revTPSS gives W a bulk modulus of 328 GPa. As measured, it has a bulk modulus of 311 GPa (293 K).
LDA predicts that Li3Sb (P4/mmm) (remark: doubtful: it includes the strain energy of another functional's geometry) has an energy of formation of -0.49 eV/atom.
PBE predicts that HfVSe₄ (Pc) has a net moment of 0.17 μB/atom.
PBEsol predicts that ordered ZrSi₀.₅Ge₀.₅ (Pmmm) (in the Ti₂SiGe lattice) has a density of states within about 0.2 eV of the Fermi level of 0.377 states/eV per atom and a mean Fermi velocity of 6.262 10⁵ m/s.
LDA gives AlIr (R3̄m) a density of states within about 0.2 eV of the Fermi level of 0.509 states/eV per atom and a mean Fermi velocity of 7.052 10⁵ m/s.
PBE0@PBE predicts that cubic perovskite CsCdF₃ (+1% [110] uniaxial strain) has a calculated band gap of 6.14 eV.
optB88-vdW gives m-HfO₂ (sheared by +5.4% between the [001] and [010] axes) (remark: doubtful) a hole mass (harmonic mean over directions) of 2.336 m_e.
PBEsol gives NiAg (Cmmm) a volume of 13.7 Å³/atom.
PBE predicts that B₂NAs (P4̄m2) (in the B₂NP lattice) has a mean distance to the nearest neighbour of 1.727 Å and a mean distance from the As site to its 4 nearest neighbours of 1.937 Å.
PBEsol predicts that Ti₃MoSi₄ (Pmmm) ((010) plane strained biaxially by -2.25%) has a volume of 13.9 Å³/atom.
HSE06 gives ordered ZnIn₀.₅Al₁.₅O₄ (R3̄m) (at 8 gigapascals) a calculated band gap of 4.80 eV.
PBEsol predicts that delta-WN (P-6m2) has a density of states within about 0.2 eV of the Fermi level of 0.491 states/eV per atom, a mean Fermi velocity of 7.333 10⁵ m/s, a Drude plasma energy (mean over directions) of 8.515 eV, a Drude plasma energy (in the basal plane) of 8.284 eV, a Drude plasma energy (along c) of 8.960 eV and a resistivity times mean free path, ρλ (mean over directions) of 5.199 10⁻¹⁶ Ω m².